DFT results

* hydroxylated (101) face of α-cristobalite SiO$_{2}$ with 4.9 OH nm⁻² present as single silanols, band of the antisymmetric Ga-O stretch of OH bonded to Ga (one mode per cell) at the reacting site before the step Ga-O-H* + HfCl4 → Ga-O-HfCl3* + HCl (earlier: GaMe3 binds at O-H and loses Me as CH4, then H2O replaces the grafted group's Me with OH, releasing CH4 (twice)), 1.6 nm² cell: r2SCAN+rVV10 (remark: not checked against measurements; less sure, as it couples to atoms that were held) infrared intensity I$_{⊥}$ (per cell, field perpendicular to the surface plane) 5.2 km/mol
* Si(100)-(2×1), with one H on each dimer atom, band of the C-N stretch of N bonded to C and Mo (mixed with the symmetric Mo-N stretch of N bonded to C and Mo; the highest in wavenumber of 3 such; one mode per cell) at the reacting site after the step Si-H* + Mo(NtBu)2(NMe2)2 → Si-Mo(NtBu)2(NMe2)* + HNMe2, 1.2 nm² cell: DFT (PBEsol) (remark: not checked against measurements; the product may have lower forms; rough, from few k-points) infrared band strength per cell, summed over the two in-plane axes 100 km/mol
* β-Si$_{3}$N$_{4}$(0001) with surface densities of 6.0 nm⁻² for NH$_{2}$ and 6.0 nm⁻² for NH, band of the rock of NH2 bonded to Si (the highest in wavenumber of 3 such; one mode per cell) at the reacting site after the step N-H* + Hf(NMe2)4 → N-Hf(NMe2)3* + HNMe2, 1.5 nm² cell: DFT (PBEsol) (remark: not checked against measurements; the product may have lower forms) infrared intensity I$_{⊥}$ (per cell, field perpendicular to the surface plane) 6.5 km/mol